{"formula": "ZrGe2O6", "sg": "P-31m", "xc": "mTASK", "calculated min. direct gap [eV]": 5.351}
{"formula": "Ta2WN3", "sg": "P-62c", "case": "in the Ta2NbN3 lattice", "xc": "PET-OMat-S (machine-learned potential)", "remark": "without LO-TO splitting", "maximum zone-center phonon frequency (no LO-TO splitting) [cm^-1]": 660}
{"formula": "CaPt3Si", "sg": "I4mm", "xc": "PBEsol", "remark": "without LO-TO splitting", "maximum zone-center phonon frequency (no LO-TO splitting) [cm^-1]": 476}
{"formula": "Hf3Ni6Zn2Ga", "sg": "Immm", "xc": "PBEsol", "formation enthalpy [eV per atom]": -0.48}
{"formula": "BaSrMgSb2", "sg": "Cmc21", "xc": "r2SCAN", "formation enthalpy [eV per atom]": -1.17}
{"formula": "Ni5Ag", "sg": "Cmmm", "xc": "r2SCAN", "lowest zone-center optical phonon frequency (negative if imaginary) [cm^-1]": 134.5}
{"formula": "ordered HgS0.5Te0.5", "sg": "P-4m2", "case": "+3% biaxial strain parallel to (001), zero out-of-plane strain", "xc": "LDA", "E_strained − E_unstrained [meV/atom]": 19.61, "average in-plane stress (tensile positive) [GPa]": 3.361}
{"formula": "NaLaHf2O6", "sg": "R3", "xc": "HSE06", "formation enthalpy [eV per atom]": -3.34}